Computed values

| Crystal | Symmetry | Theory | Universal anisotropic index |
|---|---|---|---|
| Cr4 Sc1 Ti1 | No. 119 | r2SCAN meta-GGA | 0.68 |
| Ir2 La2 Mn1 | No. 71 | r2SCAN meta-GGA | 1.2 |
| Ni3 P4 Rh1 Y2 | No. 115 | r2SCAN meta-GGA | 0.69 |
| LaPd2Au | Pmma | r2SCAN meta-GGA | 1.0 |
| Al1 Mn3 Zr2 | No. 12 | r2SCAN meta-GGA | 0.07 |
| La3Au2As4 | C2/m | r2SCAN+rVV10 | 0.87 |
| B4 Ir3 Mg2 Rh3 | No. 6 | r2SCAN meta-GGA | 0.44 |
| triple perovskite NaBa3Os2O9 | - | r2SCAN meta-GGA | 0.22 |
| Fe1 Ge2 O9 Sr3 | No. 164 | r2SCAN+U | 0.34 |
| AgNiSe2 | R-3m | r2SCAN meta-GGA | 0.95 |
| Au1 Pd2 Pt1 | No. 123 | r2SCAN meta-GGA | 0.69 |
| Cr1 Mn1 Ta4 | No. 123 | r2SCAN meta-GGA | 0.34 |
| Co2 Fe2 Y1 | No. 139 | r2SCAN meta-GGA | 0.33 |
| Ho3Pd2Ga9 | Immm | r2SCAN meta-GGA | 0.69 |
| Fe1 Nb5 | No. 123 | r2SCAN meta-GGA | 0.54 |
| La6 Si2 Zn1 | No. 71 | r2SCAN meta-GGA | 0.02 |
| Al1 Mn1 S4 Zn1 | No. 74 | r2SCAN meta-GGA | 5.9 |
| ordered ZrNiPdIn0.5Al0.5 | No. 115 | r2SCAN meta-GGA | 0.29 |
| Cu1 Mn1 Zr2 | No. 123 | r2SCAN meta-GGA | 1.1 |
| C1 N1 S1 Sc3 | No. 164 | r2SCAN meta-GGA | 0.12 |
| YAu8Al2 | C2/m | r2SCAN meta-GGA | 5.5 |
| Ta2Ru3In | P4/mmm | r2SCAN meta-GGA | 0.11 |
| Au3 Sn2 Sr1 | No. 12 | r2SCAN meta-GGA | 1.6 |
| La2RhIr3As4 | P-4m2 | r2SCAN meta-GGA | 0.61 |